## BaGa (P63/mmc), (11-20) surface, 8.4 Å film
HSEsol results
remark: doubtful: it includes the strain energy of another functional's geometry
specific surface energy: 0.59 J m-2